## barium bismuth oxide Ba₅Bi₃O (I4/mcm)
r²SCAN results
K_0: 27 GPa

## ordered Mg₀.₅Zn₀.₅O (R-3m)
HSE06 results
magnetization M: 0.0 μB per atom

## Hf4N3 (C2/m), start: r²SCAN
G₀W₀@r²SCAN results
τ_e at 2 eV (G₀W₀): 7.3 fs
electron inelastic mean free path λ at 2 eV in the G0W0 approximation: 3.09 nm
quasihole lifetime at 2 eV from one-shot GW: 5.1 fs
hot-hole inelastic mean free path λ_h at 2 eV from one-shot GW: 1.9 nm
electron inelastic mean free path λ at 5 eV in the G0W0 approximation: 0.8 nm

## 3R-calcium digermanide
r²SCAN results
volume: 24 A^3/atom

## ditantalum silicide (I4/mcm)
r²SCAN results
ΔH_f: -0.6 eV atom⁻¹
observed: formation enthalpy -125.6 kJ/mol, or -0.4339 eV/atom (298 K)

## MnCo₅Ga₂ intermetallic (I4/mmm)
r²SCAN+rVV10 results
volume: 11 A^3/atom

## ordered Ba₀.₂Sr₀.₈O (C2/m)
r²SCAN+rVV10 results
ΔH_f: -3.0 eV atom⁻¹

## lithium cadmium tin sulfide Li₂CdSnS₄ (Pmn2₁), temperature: 300, mass of: Li, mass: 107.9
Boltzmann equation in r²SCAN, with Li's mass set to 107.9 results
coherence fraction κ_C/(κ_P + κ_C) at 300 K from r2SCAN BTE calculations with one element's mass modified: 2.52 %
four-phonon scattering fraction for heat-carrying modes at 300 K from the Boltzmann transport equation with r2SCAN and an altered atomic mass for one element: 14.1 %
phonon MFP at 50% κ_L accumulation at 300 K from the r2SCAN BTE with the atomic mass of one element modified: 105.5 nm
a-axis lattice thermal conductivity κ_lat at 300 K with mass substitution on one element (r2SCAN, phonon BTE): 5.05 W m⁻¹ K⁻¹
r2SCAN lattice thermal conductivity κ_lat in the b direction at 300 K from the Boltzmann transport equation with one element's mass altered: 3.28 W m⁻¹ K⁻¹
phonon thermal conductivity in the c direction at 300 K from the BTE with r2SCAN force constants and one element assigned a different mass: 4.90 W m⁻¹ K⁻¹

## HoMgIn intermetallic (P-62m)
phonons alone in r²SCAN, at 300 K results
r2SCAN electron mean free path at 300 K: 23.9 nm

## lithium barium iodide Li₂BaI₄ (Cccm)
HSE06 results
calculated bandgap: 4.8 eV

## La₃Sb₂O (Pnma), (100) surface plane
r²SCAN+rVV10 results
E_vac − E_F: 3.5 eV

## tellurium(IV) oxide (P2₁2₁2₁)
HSE06 results
calculated bandgap: 4.3 eV
observed: TeO2 (amorphous): optical gap 3.79 eV (bulk glass)

## calcium nickel manganese oxide Ca₃NiMnO₆ (R-3c), (11-23) surface plane
r²SCAN results
surface energy σ: 1.4 J/m^2

## GdRuGa₃ intermetallic (Pm-3m)
r²SCAN+rVV10 results
K_0: 123 GPa

## ordered AgIn₀.₅Al₀.₅Te₂ (I-4)
rev-vdW-DF2 results
mass density: 5.56 g/cm³
E_hull (compound itself excluded from the hull): 1 meV/atom

## α-VIr (Cmmm)
r²SCAN results
remark: the magnetic order is undecided
largest atom-resolved magnetic moment: 0.28 Bohr magnetons
magnetisation μ_0M: 0.00 T
spin polarization ratio at the Fermi energy (absolute value): 0.00 %
energy of the lowest non-ferromagnetic order relative to the ferromagnetic state: -1 meV per magnetic atom